DFT results

compound; space group; case; theory; remark; highest phonon wavenumber at q = 0 (without LO–TO splitting) [cm-1]
ordered Cd₀.₂₅Zn₀.₇₅S₀.₇₅Se₀.₂₅; P3m1, trigonal; (0001)-plane biaxial strain: +3%; Stillinger-Weber (force field); without LO-TO splitting; 443
Pb2ZnF6; Immm; -; LDA; without LO-TO splitting; 403
InSc₄YN₆; Cm, monoclinic; [010], [001] shear strain component = +2.4%; r²SCAN; without LO-TO splitting; 655
YKS₂; R3̄m, rhombohedral; (0001)-plane biaxial strain: -1.5%; GGA-PBE; without LO-TO splitting; 272
Al₅Nb; P6₃22, hexagonal; -1.6% uniaxial deformation along [0001]; GGA-PBE; without LO-TO splitting; 375
CdNaP; P6₃mc, hexagonal; -; PET-MAD-S 1.6 (machine-learned potential); without LO-TO splitting; 267
SrSc2HfO6; Pmc21; -; MACE-MPA-0 (machine-learned potential); without LO-TO splitting; 658
Zr2N2S; P-3m1; +2.4% biaxial strain in the (11-20) plane; GGA-PBEsol; without LO-TO splitting; 580